Calculated properties

PBEsol gives SrCaV2O7 (C2) a lowest optical phonon at the zone centre (negative if imaginary) of 79.88 cm⁻¹, a mean electronic relative permittivity of 3.636 and a long-wavelength refractive index (mean over directions) of 1.907. rVV10 gives C16H8Br2P2O2 (P21/c, monoclinic) (remark: doubtful: the cells may differ in a second way, such as a distortion that only some of them made, so their differences needn't come from the stated change) a lowest optical phonon at the zone centre (negative if imaginary) of 12.58 cm⁻¹. PET-MAD-S 1.6 (machine-learned potential) predicts that Ag6CdGa (P4/mmm) has a lowest optical phonon at the zone centre (negative if imaginary) of 71.38 cm⁻¹. PET-OMat-S (machine-learned potential) gives Pb4Zn3S7 (R3m) (remark: doubtful: it relaxed to a cell whose proportions differ from the given one's by over 8%) a lowest optical phonon at the zone centre (negative if imaginary) of -40.81 cm⁻¹. PBEsol gives AlPdLa2 (P4/mmm, tetragonal) a lowest optical phonon at the zone centre (negative if imaginary) of -52.11 cm⁻¹. HSE06 gives Sn4La3Ge2 (C2/m, monoclinic) a lowest optical phonon at the zone centre (negative if imaginary) of 53.27 cm⁻¹. PBEsol gives Sn3VTi4 (I4/mmm, tetragonal) a lowest optical phonon at the zone centre (negative if imaginary) of 96.95 cm⁻¹. HSE06 gives Sn4InPd (P4/mmm, tetragonal) a lowest optical phonon at the zone centre (negative if imaginary) of 41.22 cm⁻¹. PBEsol gives Sn2InAg3 (P6/mmm, hexagonal) a lowest optical phonon at the zone centre (negative if imaginary) of 42.22 cm⁻¹. MACE-MPA-0 (machine-learned potential) gives TaMoCo5Pt (P4/mmm) a lowest optical phonon at the zone centre (negative if imaginary) of 101.5 cm⁻¹. optB88-vdW predicts that CsIrS2 (R3m) has a lowest optical phonon at the zone centre (negative if imaginary) of 68.66 cm⁻¹. PET-OMAD-S (machine-learned potential) predicts that HfCu2MgSe4 (I-4, tetragonal) has a lowest optical phonon at the zone centre (negative if imaginary) of 50.98 cm⁻¹. GFN1-xTB (tight binding) gives W3S5Se (P3m1, trigonal) (remark: doubtful: it relaxed to a cell whose proportions differ from the given one's by over 8%) a lowest optical phonon at the zone centre (negative if imaginary) of 21.35 cm⁻¹. MACE-MPA-0 (machine-learned potential) predicts that CoPd2ZrSi4 (Pm, monoclinic) (remark: doubtful: it relaxed to a cell whose proportions differ from the given one's by over 8%) has a lowest optical phonon at the zone centre (negative if imaginary) of 71.46 cm⁻¹. HSE06+D3(BJ) gives C10H4N2S2 (P-1, triclinic) (P = 4 GPa) a lowest optical phonon at the zone centre (negative if imaginary) of 74.73 cm⁻¹. PET-OMat-S (machine-learned potential) gives Rh7Li (Fm-3m) a lowest optical phonon at the zone centre (negative if imaginary) of 99.03 cm⁻¹.